With r2SCAN+rVV10, we obtain for RbYS₂ (10-14) [R-3m] covered by TaNi₂ (110) [I4/mmm] (remark: this method failed a lab check: work of separation) a work of separation of 1.40 J/m².